Computed values

Crystal, System, Functional, Remark, Result
the reaction CCCHC(O)CO* → CCCHCO* + CO* on Rh(100), -, harmonic transition-state theory on rev-vdW-DF2, this method missed its lab check on barriers, "log10 of the forward rate constant in s⁻¹ at 200 °C 11.0; log10 of the forward rate constant in s⁻¹ at 300 °C 11.5; log10 of the forward rate constant in s⁻¹ at 400 °C 11.8; common logarithm of the rate constant of the back reaction in s⁻¹ per site, at 300 °C and unit coverages 1.2"
the reaction Ir(CH2CHCH2)(CO)3* → Ir(CO)3* + CH2CHCH2* on Ir(111) precovered with 7.4 O per nm², 1.61 nm² cell, harmonic transition-state theory on rev-vdW-DF2, "this method missed its lab check on clean surfaces' barriers; a ligand is bound by another atom than usual; an adsorbed state may be short-lived; the barrier may be far too high, as the path may not begin at the reactant's lowest pose; a lower path, on which other bonds change too, may exist; may be too fast, as any rise to the separated fragments isn't counted", log10 of the forward rate constant in s⁻¹ at 200 °C -4.4; log10 of the forward rate constant in s⁻¹ at 300 °C -1.5; log10 of the forward rate constant in s⁻¹ at 400 °C 0.6
decomposition of SiI3* into SiI2* and I* over Ni/Si-terminated NiSi(010) (lattice constants ordered b < a < c), -, harmonic transition-state theory on optB88-vdW//rev-vdW-DF2, the same calculation in rev-vdW-DF2 missed its lab check on barriers; an adsorbate has partly split, log10 of the forward rate constant in s⁻¹ at 200 °C 10.6; log10 of the forward rate constant in s⁻¹ at 300 °C 10.9; log10 of the forward rate constant in s⁻¹ at 400 °C 11.1
"SiH3CH3(ads) → SiH2CH3(ads) + H(ads) on TiSi2(111) (C54 phase, Si termination, Si precoverage 8.8 nm⁻²)", 1.36 nm² cell, harmonic transition-state theory on RPBE//rev-vdW-DF2, "the reactant is unbound in this method, so this means little", log10 of the forward rate constant in s⁻¹ at 200 °C 1.8; log10 of the forward rate constant in s⁻¹ at 300 °C 3.5; log10 of the forward rate constant in s⁻¹ at 400 °C 4.7
the reaction CO2* → CO* + O* on Al-terminated Ni2Al3(10-11), -, harmonic transition-state theory on r²SCAN+rVV10//rev-vdW-DF2, the same calculation in rev-vdW-DF2 missed its lab check on barriers, "log10 of the forward rate constant in s⁻¹ at 200 °C 6.0; log10 of the forward rate constant in s⁻¹ at 300 °C 7.2; log10 of the forward rate constant in s⁻¹ at 400 °C 8.1; common logarithm of the rate constant of the back reaction in s⁻¹ per site, at 300 °C and unit coverages -2.9; log₁₀ of the surface reaction probability per collision from the gas phase at 300 °C 0.0"
the reaction Cu(hfac)(cod)* → Cu(cyclo[CH2CH2CHCHCH2CHCHCH])(hfac)* + H* on Al-terminated θ-CuAl2(001) precovered with 13.7 H per nm², "1.83 nm² cell, cod: 1,5-cyclooctadiene, hfac: hexafluoroacetylacetonate", harmonic transition-state theory on optB88-vdW//rev-vdW-DF2, "the same calculation in rev-vdW-DF2 missed its lab check on clean surfaces' barriers; the surface itself rearranges; the layer rearranges into a higher form than its reference, and a lower one may exist; an adsorbed state may be short-lived; it may split as it lands; may include a further rebuilding of the surface; may be too fast, as any rise to the separated fragments isn't counted", log10 of the forward rate constant in s⁻¹ at 200 °C -5.3; log10 of the forward rate constant in s⁻¹ at 300 °C -2.1; log10 of the forward rate constant in s⁻¹ at 400 °C 0.2
reaction Hf(CH3O)(MeCp)2* → Hf(MeCp)2* + CH3O* on Hf/N-terminated HfN(100), -, harmonic transition-state theory on RPBE//rev-vdW-DF2, -, "log10 of the forward rate constant in s⁻¹ at 200 °C 5.4; log10 of the forward rate constant in s⁻¹ at 300 °C 6.8; log10 of the forward rate constant in s⁻¹ at 400 °C 7.8; common logarithm of the rate constant of the back reaction in s⁻¹ per site, at 300 °C and unit coverages 2.8"
the reaction Pt(Cp)* → Pt* + (Cp)* on Pt(111), -, harmonic transition-state theory on RPBE//rev-vdW-DF2, -, "log10 of the forward rate constant in s⁻¹ at 200 °C -2.4; log10 of the forward rate constant in s⁻¹ at 300 °C -0.1; log10 of the forward rate constant in s⁻¹ at 400 °C 1.6; common logarithm of the rate constant of the back reaction in s⁻¹ per site, at 300 °C and unit coverages 8.4"
the reaction cyclo[C(CH3)CH2CH2CH2CH2]* → cyclo[C(CH3)CH2CH2CH2CH]* + H* on Al-terminated D023-ZrAl3(110), -, harmonic transition-state theory on optB88-vdW//rev-vdW-DF2, the same calculation in rev-vdW-DF2 missed its lab check on barriers, "log10 of the forward rate constant in s⁻¹ at 200 °C 2.4; log10 of the forward rate constant in s⁻¹ at 300 °C 4.3; log10 of the forward rate constant in s⁻¹ at 400 °C 5.6; common logarithm of the rate constant of the back reaction in s⁻¹ per site, at 300 °C and unit coverages 3.9"
"decomposition of H2O* to OH* + H* on Ru/Si-terminated RuSi(110) in the CsCl structure type, preloaded with 13.4 O/nm²", 0.97 nm² cell, harmonic transition-state theory on optB88-vdW//rev-vdW-DF2, "the same calculation in rev-vdW-DF2 missed its lab check on clean surfaces' barriers; the surface itself rearranges; the layer has a lower arrangement that the search missed; the layer rearranges into a higher form than its reference, and a lower one may exist; may include a further rebuilding of the surface", log10 of the forward rate constant in s⁻¹ at 200 °C 2.7; log10 of the forward rate constant in s⁻¹ at 300 °C 4.5; log10 of the forward rate constant in s⁻¹ at 400 °C 5.7
elementary step CH3CHCHC(CH3)O* → CH3CCHC(CH3)O* + H* at the Al/Ru-terminated (110) surface of RuAl, -, harmonic transition-state theory on optB88-vdW//rev-vdW-DF2, the same calculation in rev-vdW-DF2 missed its lab check on barriers, "log10 of the forward rate constant in s⁻¹ at 200 °C 7.8; log10 of the forward rate constant in s⁻¹ at 300 °C 8.8; log10 of the forward rate constant in s⁻¹ at 400 °C 9.5; common logarithm of the rate constant of the back reaction in s⁻¹ per site, at 300 °C and unit coverages 8.0; log₁₀ of the surface reaction probability per collision from the gas phase at 300 °C 0.0"
the reaction Ru(CH2CHCH2)2(cod)* + O* → Ru(CH2CHCH2)(CH2CCH2)(cod)* + OH* on Ru(0001) precovered with 7.5 O per nm², "1.59 nm² cell, cod: 1,5-cyclooctadiene", harmonic transition-state theory on r²SCAN+rVV10//rev-vdW-DF2, "the same calculation in rev-vdW-DF2 missed its lab check on clean surfaces' barriers; may be too fast, as any rise to the separated fragments isn't counted", log10 of the forward rate constant in site⁻¹ s⁻¹ at 200 °C and unit coverages -3.8; log10 of the forward rate constant in site⁻¹ s⁻¹ at 300 °C and unit coverages -0.9; log10 of the forward rate constant in site⁻¹ s⁻¹ at 400 °C and unit coverages 1.1
step in which adsorbed MoO2Cl2 and adsorbed SiI3 react to give adsorbed MoO2Cl and adsorbed SiClI3 on Si-terminated Mo5Si3(110), -, harmonic transition-state theory on RPBE//rev-vdW-DF2, "close to its periodic image, so may depend on the cell's size; the barrier may be far too high, as the top wasn't joined to the reactant; no saddle, as the path falls straight to the products", "log10 of the forward rate constant in site⁻¹ s⁻¹ at 200 °C and unit coverages 13.0; log10 of the forward rate constant in site⁻¹ s⁻¹ at 300 °C and unit coverages 13.1; log10 of the forward rate constant in site⁻¹ s⁻¹ at 400 °C and unit coverages 13.1; common logarithm of the rate constant of the back reaction in s⁻¹ per site, at 300 °C and unit coverages 6.4"
*AlClF → *AlF + *Cl on NiAl(100) (Al-terminated), -, harmonic transition-state theory on RPBE//rev-vdW-DF2, -, "log10 of the forward rate constant in s⁻¹ at 200 °C 9.9; log10 of the forward rate constant in s⁻¹ at 300 °C 10.4; log10 of the forward rate constant in s⁻¹ at 400 °C 10.8; common logarithm of the rate constant of the back reaction in s⁻¹ per site, at 300 °C and unit coverages 6.4"
bond scission in SiH3N(C(CH3)(NCH(CH3)2))(CH(CH3)2)* giving iPr-amd* + SiH3* on CoSi2(110) with mixed Co/Si termination, "iPr-amd: N,N'-diisopropylacetamidinate", harmonic transition-state theory on rev-vdW-DF2, "this method missed its lab check on barriers; a lower, chelated state may have been missed; the path may rise further; it probably has a faster way to split; only an estimate, as no saddle converged", log10 of the forward rate constant in s⁻¹ at 200 °C 12.4; log10 of the forward rate constant in s⁻¹ at 300 °C 12.4; log10 of the forward rate constant in s⁻¹ at 400 °C 12.4
"Cl abstraction by adsorbed Al(CH3CH(CH2)CH3)2 from CuCl* on Al/Cu-terminated η2-CuAl(001) (lattice axes ordered b < c < a), forming Al(CH3CH(CH2)CH3)2Cl* and Cu*", -, harmonic transition-state theory on optB88-vdW//rev-vdW-DF2, the same calculation in rev-vdW-DF2 missed its lab check on barriers, "log10 of the forward rate constant in site⁻¹ s⁻¹ at 200 °C and unit coverages 9.7; log10 of the forward rate constant in site⁻¹ s⁻¹ at 300 °C and unit coverages 10.2; log10 of the forward rate constant in site⁻¹ s⁻¹ at 400 °C and unit coverages 10.6; common logarithm of the rate constant of the back reaction in s⁻¹ per site, at 300 °C and unit coverages 9.3"
adsorbed Si3H8 → adsorbed SiH3SiH2SiH2 + adsorbed H on Co/Si-terminated CoSi(100) bearing 0.6 iPr-dad ligands per nm², "1.56 nm² cell, iPr-dad: 1,4-diisopropyl-1,4-diazabutadiene", harmonic transition-state theory on r²SCAN+rVV10//rev-vdW-DF2, the same calculation in rev-vdW-DF2 missed its lab check on clean surfaces' barriers; an adsorbate has partly split; an adsorbed state may be short-lived; it may split as it lands; the slab's lower magnetic state isn't used, log10 of the forward rate constant in s⁻¹ at 200 °C 8.1; log10 of the forward rate constant in s⁻¹ at 300 °C 9.0; log10 of the forward rate constant in s⁻¹ at 400 °C 9.7
dissociation of adsorbed CH3NH2 into adsorbed CH2NH2 and H on Mo/Si-terminated tetragonal MoSi2(110), -, harmonic transition-state theory on optB88-vdW//rev-vdW-DF2, the same calculation in rev-vdW-DF2 missed its lab check on barriers, "log10 of the forward rate constant in s⁻¹ at 200 °C -2.8; log10 of the forward rate constant in s⁻¹ at 300 °C -0.2; log10 of the forward rate constant in s⁻¹ at 400 °C 1.6; common logarithm of the rate constant of the back reaction in s⁻¹ per site, at 300 °C and unit coverages 3.0; log₁₀ of the surface reaction probability per collision from the gas phase at 300 °C -5.5"
reaction MoHCp(CO)3* → MoH(cyclo[CCHCHCHCH])(CO)3* + H* on Mo(110) precovered with 11.4 O per nm², 1.75 nm² cell, harmonic transition-state theory on rev-vdW-DF2, "this method missed its lab check on clean surfaces' barriers; a bond is so stretched that an adsorbate may be little more than its pieces; it may split as it lands; the layer has a lower arrangement that the search missed; the barrier may be far too high, as the path may not begin at the reactant's lowest pose; may be too fast, as any rise to the separated fragments isn't counted", log10 of the forward rate constant in s⁻¹ at 200 °C -10.9; log10 of the forward rate constant in s⁻¹ at 300 °C -6.8; log10 of the forward rate constant in s⁻¹ at 400 °C -3.9
reaction Ti(CH3)2(Cp)* → Ti(CH3)(Cp)* + CH3* on Si/Ti-terminated Ti5Si3(0001), -, harmonic transition-state theory on r²SCAN+rVV10//rev-vdW-DF2, "the same calculation in rev-vdW-DF2 missed its lab check on barriers; run without spin, with rev-vdW-DF2's change with spin added; the program warned about an electronic state; the barrier may be far too high, as the path may not begin at the reactant's lowest pose", "log10 of the forward rate constant in s⁻¹ at 200 °C 7.1; log10 of the forward rate constant in s⁻¹ at 300 °C 8.0; log10 of the forward rate constant in s⁻¹ at 400 °C 8.6; common logarithm of the rate constant of the back reaction in s⁻¹ per site, at 300 °C and unit coverages 0.8"
"Si2Cl6* dissociation to 2 SiCl3* on the Si termination of NiSi2(111), precovered with 7.8 Cl per nm²", 1.15 nm² cell, harmonic transition-state theory on rev-vdW-DF2, "this method missed its lab check on clean surfaces' barriers; only an estimate, as no saddle converged; may be too fast, as any rise to the separated fragments isn't counted", "log10 of the forward rate constant in s⁻¹ at 200 °C -17.4; log10 of the forward rate constant in s⁻¹ at 300 °C -11.9; log10 of the forward rate constant in s⁻¹ at 400 °C -8.0; log₁₀ of the reaction probability per gas-surface collision at 300 °C, without blocking by the layer -26.4"
the reaction Ni(cyclo[CCHCHCHCH])(CH2CHCH2)* → Ni(CH2CHCH2)* + cyclo[CCHCHCHCH]* on Ni-terminated δ-Ni2Si(100) (axes b < a < c), -, harmonic transition-state theory on r²SCAN+rVV10//rev-vdW-DF2, "the same calculation in rev-vdW-DF2 missed its lab check on barriers; an adsorbate's ring lies on the surface, and has nearly left its metal", log10 of the forward rate constant in s⁻¹ at 200 °C 7.8; log10 of the forward rate constant in s⁻¹ at 300 °C 8.7; log10 of the forward rate constant in s⁻¹ at 400 °C 9.3
reaction SiH3N(CH3)2* → N(CH3)2* + SiH3* on Si-terminated PtSi(011) (axes b < a < c) precovered with 5.1 F per nm², 1.58 nm² cell, harmonic transition-state theory on rev-vdW-DF2, "this method missed its lab check on clean surfaces' barriers; the surface itself rearranges; the layer rearranges into a higher form than its reference, and a lower one may exist; may be too fast, as any rise to the separated fragments isn't counted", log10 of the forward rate constant in s⁻¹ at 200 °C 1.7; log10 of the forward rate constant in s⁻¹ at 300 °C 3.4; log10 of the forward rate constant in s⁻¹ at 400 °C 4.6
reaction Ta(NH2)(Cp)* → TaCp(NH)* + H* on N-terminated ε-TaN(10-11), -, harmonic transition-state theory on r²SCAN+rVV10//rev-vdW-DF2, "the same calculation in rev-vdW-DF2 missed its lab check on barriers; the barrier may be too low, as DFT didn't follow the whole path", "log10 of the forward rate constant in s⁻¹ at 200 °C 8.9; log10 of the forward rate constant in s⁻¹ at 300 °C 9.6; log10 of the forward rate constant in s⁻¹ at 400 °C 10.1; common logarithm of the rate constant of the back reaction in s⁻¹ per site, at 300 °C and unit coverages -0.8"